* amorphous C:H (32 at.% H, mass density 2.269 g cm⁻³): r2SCAN+rVV10 (remark: a learned potential made the glass) Young's modulus of elasticity 276 GPa, mean coordination 3.43, average bond length 1.484 Å, formation energy E_f 0.283 eV/atom, P 13 GPa
* amorphous C:H (8 at.% H, mass density 3.189 g cm⁻³): r2SCAN+rVV10 (remark: a learned potential made the glass) Young's modulus of elasticity 790 GPa, mean coordination 3.82, average bond length 1.527 Å, formation energy E_f 0.533 eV/atom, P 14 GPa
* amorphous Si74H26 at 2.162 g/cm³: r2SCAN+rVV10 (remark: a learned potential made the glass) Young's modulus of elasticity 91.0 GPa, mean coordination 4.00, average bond length 2.334 Å, formation energy E_f 0.208 eV/atom, P 2.9 GPa
* amorphous Si46H28C18N8 at 2.464 g/cm³: r2SCAN+rVV10 (remark: a learned potential made the glass) Young's modulus of elasticity 144 GPa, average bond length 2.005 Å, formation energy E_f -0.0208 eV/atom, P 4.7 GPa
* amorphous Si0.296C0.704:H (46 at.% H, mass density 1.887 g cm⁻³): r2SCAN+rVV10 (remark: a learned potential made the glass) Young's modulus of elasticity 94.4 GPa, average bond length 1.799 Å, formation energy E_f 0.0120 eV/atom, P 2.9 GPa
* amorphous Si54C28H9N9 at 2.366 g/cm³: r2SCAN+rVV10 (remark: a learned potential made the glass) Young's modulus of elasticity 161 GPa, average bond length 1.989 Å, formation energy E_f 0.0239 eV/atom, P -5.5 GPa
* amorphous Te-Se-As (28 at.% Se and 12 at.% As, balance Te): r2SCAN+rVV10 (remark: a learned potential made the glass) Young's modulus of elasticity 17.9 GPa, mean coordination 2.24, formation energy E_f 0.0859 eV/atom
* amorphous Si66H34 at 2.067 g/cm³: r2SCAN+rVV10 (remark: a learned potential made the glass) Young's modulus of elasticity 77.4 GPa, mean coordination 4.00, average bond length 2.331 Å, formation energy E_f 0.204 eV/atom, P 3.0 GPa